DFT results

We ran mBJ on Pb2HfTiO6 (P4/mmm) and found that its hole effective mass (harmonic mean over directions) is 0.542 m_e.